First-principles data

optB88-vdW on rev-vdW-DF2 geometries run on α-cristobalite SiO₂(101) (4.9 single silanols/nm²), ordered monolayer of the silanetriol C11H24O3Si (O-H* + R-Si(OH)3 → O-Si(OH)2R* + H2O, R = undec-10-enyl), grafting density 2.45 molecules/nm², 1 per simulation cell (remark: not checked against measurements; the silanes aren't cross-linked) finished: average reaction energy per adsorbate (uncoated surface and gas as reference, negative = favourable) = -1.98 eV
r2SCAN+rVV10 on rev-vdW-DF2 geometries run on bare W(110), ordered monolayer of the phosphonic acid C11H25O4P (R-PO(OH)2 → RPO3H* + ½ H2, R = 11-hydroxyundecyl), 4.04 molecules per nm², 2 per cell (remark: not checked against measurements) finished: average reaction energy per adsorbate (uncoated surface and gas as reference, negative = favourable) = -3.84 eV, work function Φ of the uncoated substrate = 5.02 eV
r2SCAN+rVV10 on rev-vdW-DF2 geometries run on bare Cu(111), ordered monolayer of the phosphonic acid C11H25O3P (R-PO(OH)2 → RPO3H* + ½ H2, R = undecyl), 3.64 molecules per nm², 1 per cell (remark: not checked against measurements) finished: average reaction energy per adsorbate (uncoated surface and gas as reference, negative = favourable) = -2.50 eV, work function Φ of the uncoated substrate = 4.95 eV
r2SCAN+rVV10 on rev-vdW-DF2 geometries run on clean Co(0001), ordered monolayer of the sulfonic acid C4H10O3S (R-SO3H → RSO3* + ½ H2, R = butyl), grafting density 3.17 molecules/nm², 1 per simulation cell (remark: not checked against measurements) finished: average reaction energy per adsorbate (uncoated surface and gas as reference, negative = favourable) = -1.78 eV, work function Φ of the uncoated substrate = 5.14 eV